Computed values

LDA gives Ge1 Pt1 Si1 Ti1 [P4mm] a formation energy from the elements of -0.52 eV per atom. PET-MAD-S 1.6 (machine-learned potential) predicts that Au1 Nb5 [C2/m] has a formation energy from the elements of -0.07 eV per atom.